Calculated properties

* AlSnIrO6 in P-31c, no. 163, iridium-193 Mössbauer spectra: DFT (r2SCAN) Ir isomer shift relative to Ir metal -0.23 mm/s
* TiTaCo2 in P4/mmm, no. 123: DFT (r2SCAN) ρλ along the worst axis 13.0 ×10⁻¹⁶ Ω m², spin polarization of the current 34 %
* BiCdO2I in P2_1/m, no. 11: r2SCAN+rVV10 shifted to the HSE06 gap threshold energy for direct absorption of 1 per micrometer 3.43 eV, calculated absorption onset relative to the band gap 0.33 eV, threshold energy for direct absorption of 10 per micrometer 3.77 eV, coefficient of direct absorption for 589 nm light 0.00 per μm, ideal solar cell efficiency η (thickness L = 0.5 μm, direct absorption) 1.4 %
* Y2FeIn in P4/mmm, no. 123: DFT (r2SCAN) first-neighbor distance r(Y–Fe) 3.04 Å, first-neighbor distance r(Y–In) 3.27 Å
* Ti2TaMo in Immm, no. 71: DFT (r2SCAN) (remark: metallic, and in good metals electrons carry most of the heat) bulk modulus divided by modulus of rigidity 2.46, compressional wave velocity 5.26 km/s, shear wave velocity 2.70 km/s, Debye-averaged speed of sound 3.03 km/s, characteristic Debye temperature Θ 352 K, κ_ph,min 0.91 W/(m·K)
* LaZnFeTiO6 in Pc, no. 7: r2SCAN+U bulk modulus divided by modulus of rigidity 2.44, compressional wave velocity 6.18 km/s, shear wave velocity 3.18 km/s, Debye-averaged speed of sound 3.56 km/s, characteristic Debye temperature Θ 462 K, κ_ph,min 1.3 W/(m·K)
* Ba2CaRh in Immm, no. 71: r2SCAN+rVV10 total magnetic moment per atom 0.07 Bohr magnetons per atom
* CaAg2NpS4 in I-4m2: DFT (r2SCAN) effective mass of electrons 3.20 m0
* K2LiGaAs2 in Cmce, no. 64: DFT (r2SCAN) bulk modulus B_0 28 GPa
* Tl3Np2ZrS6 in C2/m, no. 12: r2SCAN+rVV10 formation energy -1.41 eV atom⁻¹
* FrSc(CO3)2 in C2/c, no. 15: r2SCAN shifted to the HSE06 gap long-wavelength index of refraction 1.68, electronic contribution to the dielectric constant 2.83, refractive index at 589 nm 1.70, zero-frequency electronic birefringence Δn(0) 0.100, Δn(589 nm) 0.106, V-number 49
* SrInAl in Pnma, no. 62: DFT (r2SCAN) N_4d(E_F) of Sr in states/(eV·Sr atom) 0.20, N_5s(E_F) of In in states/(eV·In atom) 0.034, N_5p(E_F) of In in states/(eV·In atom) 0.15, N_3p(E_F) of Al in states/(eV·Al atom) 0.16